Computed values

Within r2SCAN, a (001)-oriented surface of MnGaSn (I4/mmm, no. 139) (12.2 Å thick) (remark: doubtful) is found to have a surface energy of 0.70 J/m2.
Within r2SCAN, Cr2Ti4TaNbN8 (C2/m) is found to have a density of states within about 0.4 eV of the Fermi energy of 0.471 states/eV per atom, a spin polarisation in the vicinity of the Fermi level of 13.12 %, a largest single-site spin moment (m_max) of 2.524 Bohr magnetons and an alloy formation enthalpy from the P2/m parent compounds CrTi2NbN4 and CrTi2TaN4 of -0.768 meV per atom.